Zr in P63/mmc, Ga on Zr's site by r2SCAN -> μ(Ga) 0 Bohr magnetons, defect relaxation volume -11.0 Å³, shortest Ga-Zr interatomic distance 3.10 Å